Simulation summary

orthorhombic Hf$_3$AlN (hafnium aluminum nitride) (Cmcm, orthorhombic) | hybrid DFT (HSE06) | cell volume per atom 16.7 Å³/atom